Calculations on Ga3La10Mn [P6_3/mmc] with DFT (PBE) yield a largest spin moment on one atom of 2.020 μB.